Calculated properties

When the gas-phase DEA channel GaCl2(OH) + e⁻ → GaCl2 + OH⁻ is calculated with r2SCAN-D4//ωB97X-D3(BJ) (remark: not checked against measurements), the thermochemical threshold energy at 0 K is 2.46 eV. When ZnO (P63mc) with Sc on 2.78% of the Zn sites (1.2×10²¹ cm⁻³) (periodic array of neutral dopants, at the undoped r2SCAN lattice, no spin-orbit coupling) is calculated with HSE06 on r2SCAN geometries (remark: not checked against measurements), the Fermi level above the conduction band edge (undoped host with as many electrons in jellium) is 1.214 eV. When an isolated pair of neutral Al and I atoms (lowest electronic state found, relative to the separate atoms) is calculated with scalar-relativistic CCSD(T) (remark: not checked against measurements; less sure, as one determinant describes the pair poorly), the interaction energy (0.5 Å apart) is 1302.1 eV. We ran LAK on r2SCAN geometries on bismuth-doped Si3Ge (P-4m2) containing 2.5×10²⁰ cm⁻³ of substitutional Bi_Si (0.694% of that sublattice) (ordered alloy, periodic array of neutral dopants, site beside 2 Si and 2 Ge, at the undoped r2SCAN lattice, site symmetry mm2, no spin-orbit coupling) (remark: not checked against measurements; another form is close in energy, and other methods may prefer it) and found that its band velocity relative to the undoped band's (corrected for the array's band folding, at the Fermi surface) is 0.97, its spectral weight kept by the unfolded band (at the Fermi surface) is 90 %, its share of the band on Bi (at the Fermi surface) is 2.9 % and its share of the band on the replaced atom before doping (at the Fermi surface) is 0.5 %. When the etch reaction 1/2 Ga2O3(s) + 3 HCl(g) + NH3(g) → GaCl3(NH3)(g) + 1.5 H2O(g) of bulk Ga2O3 [C2/m] is calculated with RPBE//r2SCAN+rVV10 (remark: only r2SCAN+rVV10 has a lab check's verdict), the overall reaction energy per atom removed is -2.05 eV. We ran DFT (LDA) on wurtzite AlN with Li on 4.17% of the cation sites and Si on 8.33% of the cation sites (stress-free, one quasi-random Al42Si4Li2N48 cell, single domain) (remark: not checked against measurements) and found that its piezoelectric constant e33 is 1.63 C/m², its piezoelectric constant e31 is -0.64 C/m², its piezoelectric constant e15 is -0.35 C/m² and its piezoelectric constant e31,f of a clamped film is -1.13 C/m². We ran rev-vdW-DF2 on HCOOH adsorbed on the Ni(111) surface and found that its shortest bond from adsorbate O to surface Ni is 2.00 Å, its longest O-C bond length within the adsorbate is 1.31 Å, its C-H bond length within the adsorbate is 1.10 Å and its O-H bond length within the adsorbate is 1.02 Å. We ran r2SCAN on HSE06 geometries on Mg on Si's site next to a vacancy of N in beta-Si3N4 [P63/m] (charge 0, spin 1/2, on the N site with 3 Si at a mean 1.73 Å, about Cs symmetry, nucleus: N with 3 Si at 1.69 to 1.76 Å, 3.76 Å from the atom with the most spin, mean of 2 alike) (remark: this charge is never the stable one) and found that its quadrupole coupling eQVzz/h of ¹⁴N is -2.14 MHz and its net spin on the atom (in its Voronoi cell) is 0.032 electrons. We ran HSE06 on r2SCAN+rVV10 geometries on AlN in the NaCl (B1) structure containing 25% magnesium and 25% titanium on the metal sites (fully relaxed, single Al24Mg12Ti12N48 SQS) (remark: this method missed its lab check) and found that its calculated band gap (counting any defect levels) is 1.8 eV. We ran scalar-relativistic Hartree-Fock on an isolated pair of neutral K and Ag atoms (lowest electronic state found, relative to the separate atoms) (remark: not checked against measurements) and found that its interaction energy (0.6 Å apart) is 932.2 eV, its interaction energy (0.7 Å apart) is 548.7 eV, its interaction energy (0.8 Å apart) is 324.8 eV, its interaction energy (0.9 Å apart) is 200.2 eV, its interaction energy (1 Å apart) is 128.8 eV and its interaction energy (1.1 Å apart) is 85.64 eV. When MoO2Cl2 adsorbed on a full inhibitor layer of butylphosphonic acid (bound by BuPO3H2 → PC4H10O3* + ½ H2; 5.4 per nm²), less one molecule per cell, on bare W(110) (1.48 nm² cell) is calculated with transition-state theory on rev-vdW-DF2//r2SCAN+rVV10 (remark: not checked against measurements; it binds more strongly between the inhibitors; the adsorbed precursor is ionized, so this holds only at about one per cell; the reference layer relaxed to a lower form; with estimated vibrations), the Arrhenius activation energy of molecular desorption (400 °C) is 1.01 eV, the log10 of the rate constant of molecular desorption in s⁻¹ (250 °C) is 6.6, the log10 of the rate constant of molecular desorption in s⁻¹ (400 °C) is 8.8 and the log10 of the rate constant of molecular desorption in s⁻¹ (550 °C) is 10.2. When zinc- and silicon-codoped wurtzite Al0.67Sc0.33N, with 2.08% and 2.08% of cation sites occupied, respectively (fully relaxed, single Al30Sc16SiZnN48 SQS) is calculated with r2SCAN+rVV10, the effective coordination number of Al is 4.0, the mean bond length of Al is 1.905 Å, the effective coordination number of Sc is 4.0, the mean bond length of Sc is 2.073 Å, the effective coordination number of Zn is 3.9 and the mean bond length of Zn is 2.038 Å.